At the r2SCAN+rVV10 level, the (101) surface of α-cristobalite SiO$_{2}$ at an initial F coverage of 4.9 nm⁻², after substitution of 2 F for each of 1.2 O atoms per nm² (surface area of 1.63 nm² per cell) shows a highest occupied level of the slab's upper half (relative to vacuum) of -9.51 eV and a lowest unoccupied level of the slab's upper half (relative to vacuum) of -2.37 eV. At the B2GP-PLYP-D3(BJ)//ωB97X-D3(BJ) level, gaseous Ru(MeCp)H⁻ (doublet, anion of: hydrido(methylcyclopentadienyl)ruthenium) (remark: a ground state's spin is unsure) shows an electronic energy of the quartet relative to the doublet of 0.27 eV. At the DFT (r2SCAN) level, non-polar orthorhombic Hf$_{0.5}$Zr$_{0.5}$O$_{2}$ (space group Pbcn) doped with 12.5 cat.% Te (stress-free, Hf$_{14}$Zr$_{14}$Te$_{4}$O$_{64}$ SQS supercell, one configuration) (remark: not checked against measurements) shows a shortest edge of the pseudocubic cell of 5.022 Å, a middle edge of the pseudocubic cell of 5.236 Å and a longest edge of the pseudocubic cell of 5.668 Å. According to RPBE//r2SCAN+rVV10, the reaction Si(nPr)(OMe)3 → C6H15O3Si* + H* (by C-H scission; Si(nPr)(OMe)3 = trimethoxy(propyl)silane) on bare (001) face of TiSi$_{2}$ in the C54 structure (Strukturbericht notation) (A = 1.57 nm² per cell) (remark: r2SCAN+rVV10 missed its lab check on barriers; the slab has a lower form) has a transition-state energy (relative to the separated reactants) of 1.20 eV. According to PBE0-D3(BJ)//ωB97X-D3(BJ), the gas-phase dissociative electron attachment e⁻ + MoO2(OMe)2 → MoO(OMe)2⁻ + O (remark: not checked against measurements) has a thermochemical threshold energy at 0 K of 5.49 eV. According to PBE0-D3(BJ)//ωB97X-D3(BJ), the gas-phase dissociative electron attachment e⁻ + GeH2(tBu) → GeH(tBu)⁻ + H (remark: not checked against measurements) has a thermochemical threshold energy at 0 K of 1.41 eV. At the ωB97M-V//ωB97X-D3(BJ) level, gaseous W(iPr)Cl5 (name: pentachloro(isopropyl)tungsten) shows a change in the cation's energy on relaxing from the neutral's geometry (the cation is rearranged) of -2.74 eV and a change in the anion's energy on relaxing from the neutral's geometry of -0.28 eV. At the rev-vdW-DF2 level, the elementary step Ti(CH$_{3}$)(NH$_{3}$)Cl$_{3}$* → Ti(CH$_{3}$)(NH$_{2}$)Cl$_{3}$* + H* at the N/Ti-terminated (100) surface of TiN shows a N-H distance in the transition state (breaking bond) of 1.39 Å, a magnitude of the transition state's imaginary frequency (rigid slab) of 1428 cm-1, a net Bader charge on the adsorbate in the transition state of -0.70 e and a zero-point correction to the forward barrier of -0.16 eV. According to HSE06 on r2SCAN geometries, an O atom (bonded to 2 In, 1 Ga and 1 Zn at 1.89 to 2.50 Å) in amorphous InGaZnO$_{4}$ with a low mass density of 5.24 g cm⁻³ (defect-free, melt-quenched sample 8) (remark: such values missed their lab check; a learned potential made the glass) has a quadrupole coupling C_Q of ¹⁷O of 2.77 MHz. At the ωB97M-V//ωB97X-D3(BJ) level, the gas-phase release of a singly charged fluorine cation from NbF$_{2}$Cl$_{3}$⁺ to form NbFCl$_{3}$ (remark: not checked against measurements) shows a dissociation energy at 0 K of 11.41 eV. According to rev-vdW-DF2, the reaction SiCl4* → SiCl3* + Cl* on Si-terminated hexagonal MoSi2(10-11) (remark: this method missed its lab check) has an activation barrier from the adsorbed reactant of 0.79 eV and an energy of the transition state relative to the gas-phase reactant of 0.37 eV. At the ωB97M-V//ωB97X-D3(BJ) level, the gas-phase dissociative ionization e⁻ + In(iPr)3 → In(iPr)2⁺ + iPr + 2 e⁻ (remark: not checked against measurements) shows a thermochemical threshold energy at 0 K of 7.81 eV.